Relaxed structures from a DFT study of Ir on Si's site at the 30° Shockley partial in Si (Fd-3m)

They can include metastable forms and reference structures, such as a clean host or a free molecule. Learned potentials proposed many of the starting structures, and made any amorphous part.

The defect in the dipole's cell (IrSi575, net moment 1 μB), relaxed in r2SCAN:
576
Lattice="20.5541 -18.8822 0.9265 19.5229 18.8822 -0.7957 0 0 15.3992" pbc="T T T"
Si 11.991 9.034 -0.315
Si 27.568 9.822 -0.27
Si 25.387 6.662 -0.181
Si 25.365 9.013 -0.187
Si 14.232 9.812 -0.201
Si 14.256 12.179 -0.181
Si 16.552 3.532 -0.083
Si 23.231 3.525 -0.072
Si 16.501 5.889 -0.149
Si 23.176 5.878 -0.125
Si 18.727 6.666 -0.122
Si 18.707 9.023 -0.138
Si 20.931 9.804 -0.135
Si 20.939 12.161 -0.106
Si 23.159 12.947 -0.133
Si 16.499 12.953 -0.116
Si 23.193 15.303 -0.067
Si 21.022 2.738 -0.044
Si 16.556 15.313 -0.043
Si 18.799 16.106 -0.018
Si 12.38 -0.411 0.142
Si 18.92 -0.398 0.084
Si 14.553 0.39 0.07
Si 21.127 0.385 0.064
Si 12.422 -2.778 0.267
Si 25.745 -2.758 0.273
Si 28.087 -6.661 0.413
Si 10.288 -6.035 0.434
Si 10.284 -3.727 0.436
Si 30.319 -5.835 0.515
Si 30.317 -3.44 0.458
Si 8.048 -6.728 0.553
Si 5.876 -2.774 0.67
Si 32.59 -2.72 0.832
Si 5.952 -0.392 0.847
Si 3.787 0.409 0.938
Si 39.543 -0.408 1.061
Si 37.35 0.397 1.109
Si 4.063 2.764 1.162
Si 6.332 3.53 1.244
Si 32.808 -0.377 1.27
Si 6.376 5.894 1.321
Si 33.11 3.606 1.425
Si 33.131 5.945 1.473
Si 8.626 6.647 1.522
Si 30.903 2.863 1.637
Si 28.702 6.709 1.597
Si 28.688 9.049 1.624
Si 10.875 9.841 1.584
Si 9.186 -0.624 1.718
Si 10.951 2.695 1.683
Si 13.136 5.881 1.683
Si 26.511 5.876 1.725
Si 15.357 9.03 1.738
Si 24.255 9.796 1.746
Si 13.175 3.518 1.765
Si 26.557 3.515 1.77
Si 19.844 5.88 1.812
Si 15.368 6.668 1.761
Si 22.062 6.661 1.799
Si 22.038 9.015 1.787
Si 17.59 9.809 1.784
Si 24.254 12.146 1.773
Si 17.606 12.168 1.812
Si 19.836 12.952 1.828
Si 17.681 2.744 1.865
Si 24.352 2.737 1.853
Si 19.899 3.525 1.87
Si 19.886 15.309 1.899
Si 22.111 16.105 1.882
Si 15.599 -0.399 2.044
Si 22.262 -0.406 1.99
Si 28.817 -0.393 1.964
Si 11.247 0.368 2.039
Si 17.805 0.391 2.006
Si 24.463 0.386 1.966
Si 17.96 -16.117 2.089
Si 20.186 -15.321 2.075
Si 20.237 -12.964 2.149
Si 20.174 -3.538 2.118
Si 15.726 -2.753 2.131
Si 22.391 -2.757 2.127
Si 15.82 -12.159 2.2
Si 22.467 -12.18 2.168
Si 15.82 -9.81 2.227
Si 22.484 -9.821 2.199
Si 18.036 -9.027 2.192
Si 24.717 -9.043 2.248
Si 18.014 -6.674 2.181
Si 24.706 -6.682 2.229
Si 13.57 -5.906 2.242
Si 20.231 -5.892 2.173
Si 13.527 -3.553 2.193
Si 26.899 -3.534 2.234
Si 11.387 -9.068 2.344
Si 26.937 -5.895 2.311
Si 9.169 -2.884 2.328
Si 29.123 -2.712 2.323
Si 30.879 0.607 2.261
Si 29.2 -9.852 2.408
Si 11.375 -6.729 2.369
Si 31.45 -6.659 2.472
Si 6.942 -5.956 2.497
Si 6.96 -3.618 2.545
Si 33.699 -5.905 2.663
Si 33.743 -3.54 2.736
Si 7.255 0.365 2.698
Si 36.011 -2.774 2.816
Si 2.716 -0.407 2.855
Si 0.526 0.398 2.904
Si 36.285 -0.418 3.03
Si 34.12 0.383 3.114
Si 7.477 2.706 3.152
Si 34.198 2.763 3.298
Si 32.027 6.717 3.417
Si 9.748 3.433 3.539
Si 29.791 3.715 3.527
Si 9.753 5.825 3.481
Si 29.788 6.023 3.535
Si 11.993 9.03 3.538
Si 11.988 6.649 3.582
Si 27.582 9.81 3.576
Si 14.319 2.739 3.732
Si 27.654 2.765 3.709
Si 16.496 5.884 3.703
Si 23.184 5.879 3.721
Si 18.723 6.664 3.73
Si 25.397 6.663 3.66
Si 18.706 9.022 3.712
Si 25.371 9.016 3.657
Si 14.232 9.813 3.652
Si 20.931 9.805 3.715
Si 14.253 12.182 3.675
Si 20.944 12.163 3.742
Si 23.167 12.948 3.715
Si 16.495 12.954 3.74
Si 21.028 2.74 3.803
Si 16.546 3.526 3.771
Si 23.237 3.526 3.776
Si 16.547 15.313 3.816
Si 23.214 15.307 3.779
Si 18.787 16.105 3.838
Si 18.953 -0.397 3.926
Si 25.524 -0.403 3.929
Si 21.155 0.388 3.911
Si 27.693 0.401 3.858
Si 21.274 -16.116 3.993
Si 16.881 -15.315 4.038
Si 23.516 -15.322 4.02
Si 19.055 -2.75 4.033
Si 12.229 -0.428 4.049
Si 14.443 0.388 3.954
Si 16.916 -12.958 4.107
Si 23.575 -12.963 4.096
Si 19.136 -12.173 4.083
Si 19.144 -9.816 4.114
Si 21.368 -9.034 4.12
Si 21.349 -6.678 4.107
Si 16.902 -5.891 4.107
Si 23.574 -5.9 4.138
Si 16.848 -3.539 4.056
Si 23.523 -3.544 4.074
Si 12.416 -2.774 4.124
Si 25.743 -2.751 4.119
Si 25.817 -12.189 4.163
Si 12.508 -9.834 4.24
Si 25.843 -9.821 4.187
Si 14.713 -9.028 4.162
Si 14.692 -6.679 4.156
Si 28.083 -9.042 4.305
Si 28.092 -6.663 4.26
Si 10.245 -5.915 4.29
Si 10.225 -3.554 4.299
Si 30.346 -3.458 4.3
Si 8.045 -6.726 4.403
Si 30.331 -5.844 4.36
Si 5.917 -2.793 4.513
Si 6.129 -0.43 4.636
Si 32.63 -2.735 4.658
Si 3.92 0.391 4.744
Si 30.937 0.612 4.716
Si 39.497 -0.408 4.949
Si 32.989 -0.403 5.013
Si 37.308 0.397 5.009
Si 4.082 2.755 5.002
Si 6.345 3.519 5.078
Si 33.135 3.616 5.243
Si 6.385 5.887 5.163
Si 33.14 5.953 5.317
Si 30.934 2.868 5.356
Si 8.63 6.646 5.367
Si 10.874 9.843 5.436
Si 10.923 2.681 5.548
Si 13.126 5.873 5.54
Si 28.695 6.729 5.493
Si 28.687 9.063 5.497
Si 13.159 3.504 5.621
Si 26.541 3.549 5.631
Si 26.5 5.9 5.588
Si 15.362 6.662 5.612
Si 22.066 6.66 5.647
Si 15.355 9.025 5.588
Si 22.039 9.013 5.635
Si 17.589 9.805 5.634
Si 24.255 9.791 5.595
Si 24.251 12.141 5.627
Si 28.993 -0.359 5.697
Si 17.688 2.745 5.713
Si 24.346 2.744 5.711
Si 19.905 3.526 5.719
Si 19.848 5.88 5.66
Si 17.609 12.165 5.661
Si 19.84 12.951 5.676
Si 19.892 15.309 5.744
Si 22.121 16.106 5.724
Si 17.834 0.393 5.835
Si 24.441 0.39 5.846
Si 17.955 -16.116 5.948
Si 20.182 -15.318 5.932
Si 15.636 -0.399 5.854
Si 22.247 -0.403 5.864
Si 20.236 -12.96 6.001
Si 15.827 -12.153 6.045
Si 22.466 -12.174 6.021
Si 22.487 -9.814 6.049
Si 18.039 -9.024 6.044
Si 18.014 -6.672 6.035
Si 20.231 -5.891 6.026
Si 13.534 -3.554 6.042
Si 20.176 -3.536 5.971
Si 15.732 -2.753 5.973
Si 22.392 -2.755 5.98
Si 11.091 0.349 5.989
Si 15.823 -9.805 6.078
Si 24.721 -9.034 6.099
Si 24.715 -6.67 6.077
Si 13.576 -5.907 6.085
Si 26.919 -3.511 6.075
Si 29.155 -2.689 6.144
Si 11.388 -9.065 6.169
Si 11.379 -6.729 6.17
Si 26.95 -5.879 6.155
Si 29.201 -9.853 6.257
Si 31.446 -6.658 6.326
Si 9.143 -2.874 6.306
Si 6.936 -5.961 6.352
Si 6.942 -3.623 6.424
Si 33.692 -5.899 6.52
Si 33.732 -3.532 6.601
Si 35.995 -2.766 6.674
Si 2.774 -0.406 6.657
Si 0.58 0.397 6.72
Si 7.09 0.394 6.651
Si 36.17 -0.403 6.919
Si 9.141 -0.621 6.961
Si 33.973 0.424 7.01
Si 7.447 2.724 7.023
Si 34.163 2.786 7.152
Si 29.847 3.566 7.349
Si 9.745 5.832 7.335
Si 32.031 6.722 7.263
Si 9.732 3.443 7.395
Si 29.828 5.92 7.371
Si 11.982 6.656 7.436
Si 11.989 9.039 7.392
Si 27.568 9.825 7.43
Si 27.664 2.768 7.544
Si 25.386 6.668 7.521
Si 25.364 9.018 7.513
Si 14.231 9.812 7.501
Si 14.255 12.18 7.523
Si 27.845 0.423 7.623
Si 14.333 2.738 7.578
Si 16.553 3.533 7.618
Si 23.234 3.526 7.632
Si 16.501 5.889 7.552
Si 23.177 5.879 7.576
Si 18.727 6.667 7.579
Si 18.708 9.024 7.563
Si 20.932 9.804 7.566
Si 20.939 12.161 7.594
Si 23.16 12.945 7.567
Si 16.498 12.954 7.586
Si 23.193 15.302 7.634
Si 25.64 -0.394 7.74
Si 21.025 2.739 7.658
Si 16.555 15.313 7.659
Si 18.798 16.106 7.683
Si 21.288 -16.116 7.837
Si 12.38 -0.41 7.843
Si 18.929 -0.396 7.793
Si 14.552 0.391 7.772
Si 21.14 0.386 7.78
Si 16.864 -15.315 7.892
Si 23.528 -15.324 7.861
Si 23.581 -12.964 7.94
Si 19.133 -12.172 7.935
Si 16.843 -3.535 7.908
Si 23.537 -3.534 7.921
Si 19.052 -2.749 7.885
Si 16.911 -12.957 7.958
Si 25.823 -12.193 8.008
Si 19.147 -9.815 7.964
Si 25.845 -9.823 8.034
Si 14.709 -9.03 8.013
Si 21.371 -9.031 7.971
Si 14.684 -6.68 8.008
Si 21.357 -6.673 7.956
Si 16.895 -5.889 7.959
Si 23.583 -5.892 7.986
Si 12.422 -2.778 7.967
Si 25.763 -2.743 7.963
Si 12.495 -9.815 8.09
Si 28.09 -6.657 8.11
Si 10.288 -6.034 8.134
Si 10.284 -3.726 8.136
Si 28.083 -9.038 8.153
Si 30.323 -5.829 8.21
Si 30.328 -3.439 8.151
Si 8.048 -6.726 8.253
Si 5.876 -2.775 8.37
Si 32.601 -2.715 8.522
Si 5.95 -0.393 8.549
Si 3.786 0.409 8.64
Si 39.546 -0.408 8.768
Si 37.353 0.397 8.818
Si 32.845 -0.37 8.931
Si 4.063 2.764 8.863
Si 6.332 3.531 8.944
Si 6.377 5.897 9.021
Si 33.12 3.619 9.116
Si 33.139 5.955 9.169
Si 8.626 6.651 9.222
Si 30.909 2.903 9.308
Si 28.703 6.721 9.301
Si 28.689 9.058 9.326
Si 10.869 9.858 9.29
Si 9.185 -0.624 9.417
Si 10.95 2.695 9.382
Si 13.136 5.883 9.384
Si 26.511 5.894 9.434
Si 15.356 9.032 9.439
Si 24.256 9.795 9.449
Si 13.174 3.518 9.465
Si 26.558 3.539 9.48
Si 19.845 5.88 9.512
Si 15.368 6.669 9.461
Si 22.063 6.661 9.501
Si 22.039 9.014 9.487
Si 17.589 9.81 9.485
Si 24.255 12.145 9.474
Si 17.605 12.169 9.513
Si 19.836 12.952 9.529
Si 28.852 -0.358 9.618
Si 17.683 2.744 9.566
Si 24.363 2.742 9.558
Si 19.901 3.525 9.571
Si 19.885 15.309 9.601
Si 22.111 16.105 9.583
Si 15.6 -0.399 9.745
Si 22.308 -0.397 9.7
Si 11.246 0.368 9.739
Si 17.806 0.391 9.709
Si 24.529 0.391 9.675
Si 17.963 -16.116 9.789
Si 20.189 -15.32 9.775
Si 20.239 -12.962 9.849
Si 20.184 -3.531 9.817
Si 15.726 -2.752 9.831
Si 22.403 -2.751 9.826
Si 15.826 -12.152 9.898
Si 22.469 -12.177 9.868
Si 15.825 -9.804 9.927
Si 22.488 -9.817 9.898
Si 18.041 -9.022 9.892
Si 24.72 -9.037 9.947
Si 18.019 -6.669 9.881
Si 24.713 -6.674 9.927
Si 13.571 -5.904 9.942
Si 20.237 -5.886 9.873
Si 13.528 -3.551 9.893
Si 26.913 -3.517 9.93
Si 30.922 0.64 9.851
Si 11.389 -9.063 10.045
Si 26.944 -5.882 10.007
Si 9.169 -2.884 10.028
Si 29.135 -2.681 10.004
Si 29.199 -9.846 10.108
Si 11.376 -6.726 10.069
Si 31.439 -6.633 10.181
Si 6.942 -5.958 10.198
Si 6.96 -3.619 10.245
Si 33.694 -5.898 10.364
Si 33.734 -3.535 10.439
Si 7.255 0.365 10.397
Si 36.005 -2.772 10.518
Si 2.715 -0.408 10.559
Si 0.524 0.398 10.61
Si 36.274 -0.418 10.737
Si 34.102 0.386 10.812
Si 7.477 2.707 10.852
Si 34.193 2.764 10.993
Si 32.033 6.72 11.116
Si 9.748 3.435 11.238
Si 29.798 3.724 11.216
Si 9.752 5.827 11.18
Si 29.794 6.03 11.234
Si 11.99 9.037 11.237
Si 11.987 6.654 11.281
Si 27.583 9.808 11.281
Si 14.319 2.738 11.431
Si 27.671 2.764 11.406
Si 16.496 5.884 11.402
Si 23.186 5.878 11.423
Si 18.723 6.665 11.429
Si 25.398 6.666 11.369
Si 18.707 9.022 11.411
Si 25.371 9.018 11.363
Si 14.229 9.817 11.351
Si 20.931 9.805 11.415
Si 14.249 12.187 11.376
Si 20.945 12.163 11.442
Si 23.168 12.949 11.415
Si 16.492 12.956 11.441
Si 21.033 2.741 11.504
Si 16.545 3.526 11.469
Si 23.242 3.524 11.479
Si 16.542 15.315 11.518
Si 23.214 15.307 11.479
Si 18.783 16.106 11.539
Si 18.963 -0.396 11.623
Si 21.169 0.388 11.606
Si 27.833 0.389 11.605
Si 21.274 -16.116 11.694
Si 16.879 -15.315 11.736
Si 23.516 -15.321 11.721
Si 19.059 -2.749 11.731
Si 12.227 -0.428 11.748
Si 25.617 -0.391 11.657
Si 14.441 0.387 11.652
Si 16.916 -12.958 11.806
Si 23.575 -12.961 11.796
Si 19.136 -12.172 11.783
Si 19.146 -9.814 11.813
Si 21.37 -9.031 11.82
Si 21.354 -6.674 11.806
Si 16.904 -5.89 11.806
Si 23.581 -5.893 11.837
Si 16.851 -3.538 11.755
Si 23.534 -3.535 11.772
Si 12.415 -2.774 11.824
Si 25.757 -2.742 11.82
Si 25.818 -12.185 11.863
Si 12.511 -9.832 11.94
Si 25.844 -9.817 11.887
Si 14.715 -9.026 11.862
Si 14.694 -6.678 11.855
Si 28.084 -9.034 12.005
Si 28.09 -6.651 11.961
Si 10.245 -5.915 11.991
Si 10.225 -3.554 12
Si 30.318 -3.382 12.018
Si 8.046 -6.727 12.105
Si 30.314 -5.8 12.073
Si 5.917 -2.793 12.212
Si 6.131 -0.43 12.336
Si 30.89 0.61 12.285
Si 32.618 -2.725 12.362
Si 3.923 0.391 12.444
Si 32.944 -0.393 12.71
Si 39.485 -0.408 12.653
Si 37.29 0.396 12.717
Si 4.082 2.755 12.702
Si 6.345 3.52 12.777
Si 33.127 3.602 12.94
Si 6.385 5.889 12.862
Si 30.921 2.846 13.046
Si 33.135 5.943 13.017
Si 8.63 6.648 13.066
Si 10.871 9.851 13.134
Si 10.923 2.681 13.247
Si 13.126 5.872 13.236
Si 28.7 6.715 13.2
Si 28.689 9.053 13.201
Si 13.159 3.503 13.318
Si 26.554 3.529 13.334
Si 26.506 5.885 13.291
Si 15.361 6.662 13.31
Si 22.065 6.66 13.346
Si 15.355 9.026 13.285
Si 22.039 9.013 13.335
Si 17.589 9.805 13.333
Si 24.255 9.793 13.297
Si 24.25 12.142 13.328
Ir 29.058 -0.315 13.446
Si 17.687 2.745 13.411
Si 24.353 2.739 13.412
Si 19.904 3.526 13.416
Si 19.847 5.88 13.359
Si 17.609 12.165 13.359
Si 19.84 12.951 13.374
Si 19.892 15.309 13.442
Si 22.121 16.106 13.422
Si 15.635 -0.4 13.549
Si 17.832 0.393 13.527
Si 24.465 0.386 13.543
Si 17.949 -16.116 13.649
Si 20.178 -15.319 13.632
Si 22.262 -0.403 13.558
Si 20.234 -12.961 13.701
Si 15.823 -12.159 13.745
Si 22.464 -12.174 13.72
Si 22.486 -9.814 13.749
Si 18.037 -9.026 13.743
Si 18.014 -6.673 13.734
Si 20.232 -5.891 13.725
Si 13.534 -3.556 13.742
Si 20.177 -3.537 13.669
Si 15.732 -2.754 13.672
Si 22.395 -2.755 13.677
Si 11.091 0.349 13.688
Si 15.821 -9.809 13.777
Si 24.72 -9.033 13.799
Si 24.714 -6.668 13.778
Si 13.576 -5.908 13.785
Si 26.906 -3.506 13.78
Si 11.388 -9.069 13.87
Si 11.379 -6.732 13.871
Si 26.95 -5.878 13.859
Si 29.109 -2.596 13.888
Si 29.201 -9.85 13.955
Si 31.438 -6.645 14.024
Si 9.143 -2.874 14.006
Si 6.936 -5.96 14.052
Si 6.943 -3.623 14.124
Si 33.687 -5.894 14.221
Si 33.722 -3.526 14.303
Si 35.986 -2.764 14.377
Si 2.775 -0.406 14.354
Si 0.581 0.397 14.417
Si 7.092 0.394 14.35
Si 36.133 -0.398 14.622
Si 9.142 -0.621 14.661
Si 33.917 0.424 14.724
Si 7.448 2.725 14.722
Si 34.151 2.782 14.857
Si 9.746 5.832 15.033
Si 32.026 6.708 14.964
Si 9.733 3.443 15.094
Si 29.847 3.518 15.059
Si 29.829 5.886 15.076
Si 11.984 6.652 15.131
Si 27.669 2.702 15.235
Si 27.839 0.322 15.327
Si 14.332 2.738 15.276
Si 21.286 -16.116 15.536
Si 25.609 -0.413 15.464
Si 16.856 -15.319 15.593
Si 23.527 -15.324 15.56
Si 23.58 -12.965 15.639
Si 19.128 -12.176 15.634
Si 16.84 -3.537 15.606
Si 23.522 -3.544 15.623
Si 19.049 -2.752 15.582
Si 16.905 -12.962 15.658
Si 25.823 -12.194 15.707
Si 19.143 -9.819 15.664
Si 25.844 -9.824 15.734
Si 14.705 -9.036 15.712
Si 21.367 -9.035 15.671
Si 14.681 -6.685 15.708
Si 21.351 -6.679 15.656
Si 16.893 -5.892 15.658
Si 23.577 -5.9 15.687
Si 12.492 -9.825 15.79
Si 28.082 -9.042 15.854
